optB88-vdW//rev-vdW-DF2 run on SiClI3 on the Si-terminated (110) surface of Mo5Si3 (remark: the same calculation in rev-vdW-DF2 missed its lab check; some starts fell apart, so it may be short-lived) finished: adsorption energy (negative if bound) = -2.47 eV, formation energy (against HCl(g), SiH4(g), HI(g) and H2(g)) = -5.31 eV
PBEsol ΔSCF on r2SCAN+rVV10 geometries run on amorphous SiO2 with 2.1 OSiMe3 and 2.1 OH per nm², O atom (in CH2O2; bonded to C, and to Si of the surface) of reacted HCOOH (turned into C2H5O2 (with CH3 from the slab, on Si)), coverage 0.69 per nm² (remark: not checked against measurements; one small patch, and a learned potential made the glass; the surface is metastable, as it has a lower form; other products may be lower) finished: core-level O 1s binding-energy shift (relative to O bonded to C in gaseous HCOOH) = -2.28 eV
transition-state theory on rev-vdW-DF2//r2SCAN+rVV10 run on clean AlAs(110), reaction PH3(g) → PH2* + H* (dissociative adsorption; PH2 goes to the Al atom and H to the As atom) at two bonded surface atoms (bare Al and bare As), 1.36 nm² cell (remark: r2SCAN+rVV10 missed its lab check on barriers) finished: log10 of the rate of crossing the barrier in s⁻¹ (from the gas at 1 Torr, per free site, 400 °C) = -1.0, log10 of the rate of crossing the barrier in s⁻¹ (from the gas at 1 Torr, per free site, 550 °C) = -0.3, log10 of the rate of crossing the barrier in s⁻¹ (from the gas at 1 Torr, per free site, 700 °C) = 0.2, log10 of the rate constant of crossing the barrier in s⁻¹ (from the adsorbed state, 400 °C) = 3.2, log10 of the rate constant of crossing the barrier in s⁻¹ (from the adsorbed state, 550 °C) = 4.9, log10 of the rate constant of crossing the barrier in s⁻¹ (from the adsorbed state, 700 °C) = 6.1
B2GP-PLYP-D3(BJ)//ωB97X-D3(BJ) run on the gas-phase dissociative ionization e⁻ + SbH2Et → SbHEt⁺ + H + 2 e⁻ (remark: not checked against measurements) finished: thermochemical threshold energy at 0 K = 10.45 eV
r2SCAN+rVV10 on rescaled PBEsol geometries run on NiSi2(1 1 3), fluorite structure, unreconstructed, terrace ending in a whole Si-Ni-Si layer, vicinal to (111), lowest-energy edge termination in PBEsol at midway chemical potentials, whose least coordinated atom is Si with 5 neighbours, stoichiometric (remark: not checked against measurements) finished: surface energy = 1.6 J/m²
r2SCAN+rVV10 run on Ir/W(110) (single adatom), unreacted with the surface (remark: this method missed its lab check) finished: binding energy against the free atom (positive if bound) = 7.76 eV
r2SCAN+rVV10 run on freestanding (001)-oriented HfO2 thin film 6 cation layers thick, cut from the ferroelectric orthorhombic Pca2_1 phase, polar axis c, with 1 HCl taken up on each face per 26 Å² cell, faces named by its polarization as cut (remark: not checked against measurements; the film left that phase as it relaxed, and what it became depends on the search; rough, as the bare film leaves this phase) finished: energy change from the bare film (per HCl taken up, negative if favorable) = -2.220 eV
DFT (r2SCAN) run on a Si dangling bond (backed by three O) near the interface of SiO2 on Si0.75Ge0.25(001) strained to Si, 3.6 Å into the amorphous SiO2 from interface 2, total charge 0, reaction: Si-Cl + H2O → Si-OH + HCl (remark: one path at one site in one model; not checked against measurements) finished: reverse barrier = 1.33 eV